## 1T-tin diselenide (P-3m1), two-dimensional (2D) nanosheet, 4 layers
PBE+D3(BJ) results
electron affinity: 5.3 eV
observed: SnSe2 (P-3m1): electron affinity 5.18 eV (n-type)

## BaLaBi (Imm2), (010) surface, 5.2 Å film
GGA-PBE results
E_surf: 0.4 J/m²